ThC₂ (No. 139) by r2SCAN, quasi-harmonic to first order -> r²SCAN orientation-averaged coefficient of linear thermal expansion at 300 K 7.3 10⁻⁶/K, r2SCAN average linear TEC in the range 300–1000 K 8.2 10⁻⁶/K, r2SCAN Grüneisen parameter γ at 300 K 1.51, thermal pressure coefficient αK_T at 300 K calculated with r²SCAN 3.12 MPa/K; vs lab value: ThC2 (C2/c): linear thermal expansion coefficient 8.5 10⁻⁶/K (298 K)
CaO₂ (No. 15) by r2SCAN, quasi-harmonic to first order -> r²SCAN orientation-averaged coefficient of linear thermal expansion at 300 K 13.2 10⁻⁶/K, r2SCAN average linear TEC in the range 300–1000 K 14.9 10⁻⁶/K, r2SCAN Grüneisen parameter γ at 300 K 1.47, thermal pressure coefficient αK_T at 300 K calculated with r²SCAN 3.92 MPa/K